DFT results

(110) surface of aluminum, initially bare, with 8.9 fluorine atoms added per square nanometer, recoil ejection of AlF from the surface, recoil of 6.032 eV along the outward normal given to the entire AlF group with the ligands it shares with neighbours, 7 Al–Al and 1 F–Al surface bonds, Al 4.31 Å beneath the top atom, cell area 0.90 nm², 0 K, one trajectory; r2SCAN molecular dynamics; magnetic moment within the AlF's atomic spheres (at 592.42 fs) 0.00 μB; magnetic moment within the AlF's atomic spheres (at 621.84 fs) 0.00 μB